Calculated properties

Cu1 In2 Pd5 (Pbam) | r2SCAN | shortest Pd–Cu bond length 2.64 Å | shortest Pd–In bond length 2.74 Å
Cl6 H1 Ir1 (C2/m) | r2SCAN+rVV10 | electric field gradient Vzz at H 0.49 ×10²¹ V/m² | ηQ(H) 0.45 | size of the H NMR quadrupolar coupling CQ 0.034 MHz | max. NQR freq. (H) 0.029 MHz